Calculated properties

compound, space group, system, theory, remark, result
"hcp Ru bicrystal interface, asymmetric 86° grain boundary, plane pair (8 -9 1 5)/(4 -3 -1 -15)", -, -, RPBE, not checked against measurements, γGB 2.08 J m⁻²
O vacancy with added NH near the interface of amorphous HfO₂ on amorphous In₂O₃, -, 6.5 Å into the amorphous In2O3 from interface 1, TASK, one site in one model; a metastable level in HSE06; the glass itself may hold the carrier; the passivant doesn't stay bonded at the defect; the same calculation in HSE06 missed its lab check, "E(+2/+1) − EV, with EV of amorphous In₂O₃ 0.27 eV; E(+1/0) − EV, with EV of amorphous In₂O₃ 0.60 eV"
wz-AlN, -, (0001) film at 0% biaxial strain, r2SCAN+rVV10, this method missed its lab check, square of the thickness-mode electromechanical coupling factor kt 6.8 %
"freestanding (001)-oriented Hf₀.₅Zr₀.₅O₂ thin film 4 cation layers thick, cut from the ferroelectric orthorhombic Pca2_1 phase", -, "polar axis c, Hf and Zr in alternate planes, with 2 H2O taken up on each face and 1 × (H⁺ taken off on the positive face and H⁺ added on the negative face) per 26 Å² cell", r2SCAN+rVV10, not checked against measurements, "surface stress along the 5.04 Å cell edge (tensile positive) 0.10 N/m; τ⊥ (surface stress normal to the 5.04 Å cell edge, tension positive) -1.32 N/m; absolute value of the shear surface stress τxy with x parallel to the 5.04 Å lattice vector 1.01 N/m"
"heavily magnesium-doped GaN (P63mc, 2.78% of the gallium replaced, 1.2×10²¹ dopant atoms/cm³)", -, "periodic array of neutral dopants, at the undoped r2SCAN lattice, no spin-orbit coupling", r²SCAN, the same calculation in HSE06 missed its lab check, "calculated Eg(doped) − Eg(undoped), taken between host-like band edges 0.034 eV"
molybdenum (Mo), "Im-3m, #229", "free-standing 0.67 nm thick (110) film, 3 atomic layers, with 7.1 Cl atoms/nm² adsorbed in an ordered layer on the top face, 300 K, current along [001]", PBEsol on rescaled r2SCAN geometries, not checked against measurements; the adsorbed atoms are so close that they probably repel and overlap, conductance per unit width in the ballistic limit (Fermi energy shifted by -0.2 eV) 10.2 G₀/nm; conductance per unit width in the ballistic limit (Fermi energy shifted by -0.1 eV) 9.74 G₀/nm; conductance per unit width in the ballistic limit (Fermi energy shifted by +0.1 eV) 9.23 G₀/nm; conductance per unit width in the ballistic limit (Fermi energy shifted by +0.2 eV) 9.52 G₀/nm
LiPtGa2, Fm-3m, r2SCAN structure, LAK, -, ρλ at constant λ 10.2 ×10⁻¹⁶ Ω m²
amorphous InGaZnO4 of low density (4.75 g/cm³), -, "O atom (bonded to 2 In and 1 Zn at 1.89 to 2.07 Å), defect-free, quenched sample 7", HSE06 on r2SCAN geometries, such values missed their lab check; a learned potential made the glass, ¹⁷O quadrupole coupling C_Q (eQV_zz/h) 5.57 MHz
an intermediate of the gas-phase ligand exchange Al(C2H5)3 + AlH3 → AlH(C2H5)2 + AlH2(C2H5), -, "singlet, with both the old and the new bonds", ωB97X-D3(BJ), -, "S − ΣS(free reactants) at 298 K, 1 bar -164.2 J/(mol K); d(Al–Al) of the additional bond between the reactants 2.57 Å; Mayer bond order of the additional Al–Al bond between the two reactants 0.28; net charge of the first reactant fragment from Hirshfeld population analysis 0.08 e"
"SiH₃ on unpassivated CoSi₂(111), Si-Co-Si trilayer-terminated", -, "coverage 0.91 per nm², intact", r2SCAN+rVV10, -, "total Bader charge summed over the adsorbate atoms, net of nuclear charge -0.15 e; change in work function on adsorption (ΔΦ) -0.35 eV; adsorbate spin magnetic moment from Hirshfeld partitioning (absolute value) 0.00 μB"
L12 Al3Sc(111) / C54 TiSi2(001) junction, -, "listed from the bottom up, matched at 3:4 surface cells, strained by up to 2.7%, close-packed rows parallel, with a the shortest axis and c the longest", r²SCAN, an idealized interface, net Bader charge per unit area on the bottom Al₃Sc layer 4.5 e/nm²; net Bader charge per unit area of the upper TiSi₂ -4.5 e/nm²
cubic diamond (carbon), -, "Cu_C center, charge +1, spin 1, about C3v symmetry, nucleus: Cu with 7 C at 1.79 to 2.48 Å, part of the defect and with the most spin", r2SCAN on HSE06 geometries, "transition-metal guests' couplings missed their lab check; much of the isotropic part may be the PAW potential's error; the orbital term is left out, and may be large", isotropic ⁶³Cu HFCC -96.0 MHz
unimolecular decomposition of PtOBr(g) to PtBr(g) and O(g), -, -, CCSD(T)//ωB97X-D3(BJ), not checked against measurements; some of this molecule's thresholds have a large triples correction; a ground state's spin is unsure, bond dissociation energy (BDE) at 0 K 3.99 eV
clean RuAl(110), -, "surface Ru atom (bonded to 6 Al and 4 Ru, and to O and Mo of the adsorbate; 0.1 Å below the adsorbate-free surface's top heavy atom) beside reacted MoO2Cl2 (split into Cl2MoO (on Al and Ru) and O (on Al and Ru)), coverage 1.00 per nm²", r2SCAN on r2SCAN+rVV10 geometries, other products may be lower, "ground-state partial charge on Ru from Bader analysis -1.22 e; Bader charge on Ru in the core-hole state, including the charge of the hole -1.25 e"
reaction Si(CH3)(N(C(CH3)(NCH(CH3)2))(CH(CH3)2))* → iPr-amd* + SiCH3* on Cu(111), -, "iPr-amd: N,N'-diisopropylacetamidinate", harmonic transition-state theory on rev-vdW-DF2, this method missed its lab check on barriers, log₁₀ of the forward rate constant kf (s⁻¹) at 200 °C 6.9; log₁₀ of the forward rate constant kf (s⁻¹) at 300 °C 7.8; log₁₀ of the forward rate constant kf (s⁻¹) at 400 °C 8.4; log10 of the reverse reaction rate per site in s⁻¹ at unit coverages and 300 °C 8.9
clean (110) surface of tungsten, -, "reaction [C5H7O2]* + Mo(NMe2)4 → NMe2* + [C5H7O2]Mo(NMe2)3* (Mo(NMe2)4 = tetrakis(dimethylamido)molybdenum) at a full inhibitor layer of acetylacetone (enol) (bound by Hacac → C5H7O2* + ½ H2; 2.7 per nm²), 1.48 nm² cell", rev-vdW-DF2//r2SCAN+rVV10, "not checked against measurements; from a constrained structure, not a true saddle", TS energy relative to separated reactants 3.82 eV; Ea from the adsorbed state 4.48 eV
gas-phase reaction BH2(NHtBu) → BH + tBuNH2, -, -, transition-state theory on PBE0-D3(BJ), not checked against measurements; the saddle lies below the separated products, log10 of the high-pressure-limit rate constant in s⁻¹ at 200 °C -39.4; log10 of the high-pressure-limit rate constant in s⁻¹ at 300 °C -29.4; log10 of the high-pressure-limit rate constant in s⁻¹ at 400 °C -22.3
SiH₄/a-SiO₂ with 4.1 surface Si-CH₃ groups per nm², -, "coverage 0.69 per nm², intact", r2SCAN+rVV10, "one small patch, and a learned potential made the glass", "total Bader charge summed over the adsorbate atoms, net of nuclear charge 0.02 e; vacuum-level change caused by the adsorbate 0.05 eV"
gaseous IrFCl, -, name: chlorofluoroiridium, r2SCAN-D4//ωB97X-D3(BJ), "the doublet is spin-contaminated, so the true gap may differ much", electronic energy difference E(doublet) − E(quartet) 0.53 eV
one F atom replacing one O atom in a-Ga₂O₃, -, "at an O site originally bonded to Ga at 1.85 Å, Ga at 1.85 Å, Ga at 1.96 Å, Fermi level at the conduction band minimum, against ½F2 and ½O2", HSE, "a learned potential made the glass; not checked against measurements; one site in one model; the ion has left its site, so it's more like an interstitial near a neutral vacancy", formation energy of the defect in the -1 charge state -0.49 eV
"Si(100)-(2×1), with one Cl on each dimer atom", -, "etch step (*Ge)(*Si)(*SiCl)SiCl + HCl(g) → (*Ge)(*SiCl)SiCl2 + *SiH (HCl breaking the Si-Si back bond; Ge in place of one of the site's Si neighbours), 1.18 nm² cell", r2SCAN+rVV10, -, "transition-state shift in the cell's outward dipole moment, referenced to the surface before the step -0.05 e Å; q_Hirshfeld(reacting Cl, TS) -0.15 e; q_Hirshfeld(reacting H, TS) -0.04 e; out-of-plane dipole change per cell with the reaction products still adsorbed (relative to the surface before reaction, positive outwards) 0.00 e Å"
"vacancy-compensated Gd-doped Pca2₁ Hf₀.₅Zr₀.₅O₂, Gd on 12.5% of cation sites and vacancies on 3.12% of O sites", -, "(001) film at 0% biaxial strain, one quasi-random Hf14Zr14Gd4O62 cell, single domain, axis 1 the long one and 3 along the polarization as counted from fluorite", LDA, not checked against measurements, "d33,f along the film normal -2.53 pm/V"
GeSi₃, "P-4m2, #115", "Sr_Ge center, an ordered alloy", r²SCAN, "may be far off, from a poor partition", Bader charge on Sr for defect charge state q = 0 1.35 e; Bader charge on Sr for defect charge state q = -1 1.36 e; Bader charge on Sr for defect charge state q = -2 1.36 e
"gallium zinc oxide (amorphous, 5 Ga per 1 Zn)", -, "O atom (bonded to 1 Ga and 2 Zn; 3.33 Å from the defect) at interstitial H (charge +1; as a hydroxyl; nearest metals Ga at 2.5 Å, Zn at 2.6 Å, Ga at 2.8 Å, Ga at 3.4 Å and Zn at 3.5 Å)", HSE06 on r2SCAN geometries, such values missed their lab check; a learned potential made the glass; includes a lasting rearrangement of the glass, ¹⁷O quadrupole coupling C_Q (eQV_zz/h) 4.83 MHz